First-principles data

B1 BaS, +2% [110] uniaxial strain
functional: PET-OMAD-S (machine-learned potential)
min. optical phonon freq. at Γ (imag. as negative): 135.6 1/cm

CdSiN$_{2}$ (space group P3m1)
functional: DFT (PBE)
min. optical phonon freq. at Γ (imag. as negative): 118.9 1/cm

ScGa$_{2}$AlO$_{6}$ (space group Cm)
functional: DFT (PBE)
min. optical phonon freq. at Γ (imag. as negative): 93.10 1/cm

Sb$_{2}$Te$_{3}$, ultrathin sheet, +1.5% in-plane biaxial strain
functional: DFT (PBEsol)
min. optical phonon freq. at Γ (imag. as negative): 47.71 1/cm

Ba$_{2}$NI (space group R$\bar{3}$m)
functional: DFT (PBEsol)
min. optical phonon freq. at Γ (imag. as negative): 51.07 1/cm

zinc-blende GaP (space group F-43m), +1.5% shear strain between [110] and [001]
functional: DFT (PBEsol)
min. optical phonon freq. at Γ (imag. as negative): 354.3 1/cm

hcp Zn (space group P63/mmc), +2% uniaxial strain along [0001]
functional: DFT (PBE)
min. optical phonon freq. at Γ (imag. as negative): 62.96 1/cm

SbB$_{5}$N$_{6}$ (space group P3m1)
functional: MACE-MPA-0 (machine-learned potential)
min. optical phonon freq. at Γ (imag. as negative): 87.06 1/cm

GaAl7As8 (space group P-4m2), +1% biaxial strain in the (001) plane
functional: DFT (PBEsol)
min. optical phonon freq. at Γ (imag. as negative): 78.37 1/cm

BN, sheet, -1.2% uniaxial strain along a shortest lattice vector
functional: DFT (PBE)
min. optical phonon freq. at Γ (imag. as negative): 802.1 1/cm

Na$_{6}$SbBi (space group P$\bar{6}$m2)
functional: DFT (PBEsol)
min. optical phonon freq. at Γ (imag. as negative): 39.19 1/cm

B2NAs (space group P-4m2), -0.5% biaxial strain in the (110) plane
functional: GFN1-xTB (tight binding)
min. optical phonon freq. at Γ (imag. as negative): 309.3 1/cm